pristine GaAs(110), C atom (bonded to O and Co; one of 2 alike) of intact adsorbed CoCp(CO)2, coverage 0.74 per nm² | PBEsol ΔSCF on r2SCAN+rVV10 geometries (remark: not checked against measurements; less sure, as electrons probably drifted into a level that the hole pulls down) | core-level C 1s binding-energy shift (relative to C bonded to O and Co in gaseous CoCp(CO)2): -0.41 eV
bare AlN(10-10), C atom (in C4H10Al; bonded to 3 H and C; C-C 1.55 Å) of reacted AlEt3 (split into C4H10Al (on Al and N) and C2H5 (on Al)), coverage 1.08 per nm² | PBEsol ΔSCF on r2SCAN+rVV10 geometries (remark: not checked against measurements; other products may be lower) | core-level C 1s binding-energy shift (relative to C bonded to 3 H and C in gaseous AlEt3): -0.40 eV
clean (100) surface of germanium with p(2×2) ordering of buckled dimers, C atom (in C5H5; bonded to H and 2 C; C-C 1.36 to 1.45 Å; one of 2 alike) of the adsorbed product of the step MgCp2 → Mg(C5H5)* + C5H5*, coverage 0.78 per nm² | HSE06 ΔSCF on r2SCAN+rVV10 geometries (remark: not checked against measurements; the product may have lower forms) | core-level C 1s binding-energy shift (relative to C bonded to H, 2 C and Mg in gaseous MgCp2): -1.09 eV
gaseous 2,2,2-trifluoroethanol (CF3CH2OH), C atom (bonded to 3 F and C), isolated molecule | CCSD(T) with a fixed core hole on r2SCAN+rVV10 geometries | core-level C 1s binding-energy shift (relative to C bonded to 4 H in gaseous CH4): 7.82 eV
Cl:Si0.5Ge0.5(100)-(2×1) with both atoms of every dimer singly Cl-terminated, C atom (in C2H5Zn; bonded to 3 H and C) of reacted ZnEt2 (split into C2H5ClZn (with Cl from the slab, on Cl) and C2H5 (on Ge)), coverage 0.82 per nm² | r2SCAN ΔSCF on r2SCAN+rVV10 geometries (remark: not checked against measurements; one random arrangement of the alloy; other products may be lower) | core-level C 1s binding-energy shift (relative to C bonded to 3 H and C in gaseous ZnEt2): -0.44 eV | initial-state part of the C 1s shift (relative to C bonded to 3 H and C in gaseous ZnEt2): 0.78 eV | final-state (screening) part of the C 1s shift (relative to C bonded to 3 H and C in gaseous ZnEt2): -1.22 eV
α-cristobalite SiO2(101) surface with 2.4 OSi(CH3)3 and 2.4 OH groups per nm², C atom (in a molecule with no bond to the surface; bonded to O and 2 C; one of 2 alike) of intact adsorbed acetylacetone (enol), coverage 0.61 per nm² | r2SCAN ΔSCF on r2SCAN+rVV10 geometries (remark: not checked against measurements; one of several forms of this termination; at best metastable, as a reacted form is lower) | core-level C 1s binding-energy shift (relative to C bonded to O and 2 C in gaseous Hacac, C-O 1.25 Å, C-C 1.43 to 1.50 Å): -0.47 eV | initial-state part of the C 1s shift (relative to C bonded to O and 2 C in gaseous Hacac, C-O 1.25 Å, C-C 1.43 to 1.50 Å): 0.40 eV | final-state (screening) part of the C 1s shift (relative to C bonded to O and 2 C in gaseous Hacac, C-O 1.25 Å, C-C 1.43 to 1.50 Å): -0.87 eV
β-Si3N4(0001) with 6.0 F and 6.0 NH per nm², C atom (bonded to 2 H, C and Al; one of 3 alike) of intact adsorbed AlEt3, coverage 0.67 per nm² | HSE06 ΔSCF on r2SCAN+rVV10 geometries (remark: not checked against measurements; at best metastable, as a reacted form is lower) | core-level C 1s binding-energy shift (relative to C bonded to 2 H, C and Al in gaseous AlEt3): -1.16 eV
clean cubic TaN(100) in a distorted geometry, C atom (bonded to 3 H and C; one of 2 alike) of intact adsorbed ZnEt2, coverage 0.65 per nm² | RPBE ΔSCF on r2SCAN+rVV10 geometries (remark: not checked against measurements; the thin slab distorts; the surface is metastable, as it has a lower form; the slab is probably too thin, so it may be 0.4 eV off) | core-level C 1s binding-energy shift (relative to C bonded to 3 H and C in gaseous ZnEt2, after adding the adsorbate-free surface's work function): -1.66 eV